{"formula": "monoclinic SnGe₆Si₃", "sg": "Cm, No. 8", "case": "uniaxial strain ε = +2.4% along [100]", "xc": "DFT (PBEsol)", "largest Ge–ligand distance in the first coordination shell [angstrom]": 2.654, "average transverse strain [%]": -0.407}
{"formula": "orthorhombic Sr₆SiGeO₂", "sg": "Pmma, No. 51", "case": "+1.6% equibiaxial strain in (001)", "xc": "DFT (PBE)", "largest Ge–ligand distance in the first coordination shell [angstrom]": 3.337, "εzz (z normal to the (001) plane) [%]": -0.857}
{"formula": "orthorhombic Zr₂WGe₆", "sg": "C222, No. 21", "xc": "DFT (PBEsol)", "largest Ge–ligand distance in the first coordination shell [angstrom]": 2.956}
{"formula": "orthorhombic hafnium digermanide (HfGe₂)", "sg": "Cmcm, No. 63", "xc": "DFT (r2SCAN)", "largest Ge–ligand distance in the first coordination shell [angstrom]": 2.864}
{"formula": "Pd2Ni2SiGe3", "sg": "Pm", "case": "+2.4% biaxial strain in the (001) plane", "xc": "DFT (PBE)", "largest Ge–ligand distance in the first coordination shell [angstrom]": 2.858, "εzz (z normal to the (001) plane) [%]": -2.788}
{"formula": "Ge7Si9", "sg": "Pm", "case": "+1.2% biaxial strain in the (010) plane", "xc": "DFT (PBEsol)", "largest Ge–ligand distance in the first coordination shell [angstrom]": 2.484, "εzz (z normal to the (010) plane) [%]": -0.569}
{"formula": "orthorhombic SnGe₉", "sg": "Imm2, No. 44", "case": "uniaxial strain ε = +1.6% along [001]", "xc": "DFT (PBEsol)", "largest Ge–ligand distance in the first coordination shell [angstrom]": 2.635, "average transverse strain [%]": -0.432}
{"formula": "monoclinic Sn₇Ge₃Si₆", "sg": "Pm, No. 6", "case": "+1.5% equibiaxial strain in (010)", "xc": "DFT (r2SCAN)", "largest Ge–ligand distance in the first coordination shell [angstrom]": 2.728, "εzz (z normal to the (010) plane) [%]": -0.905}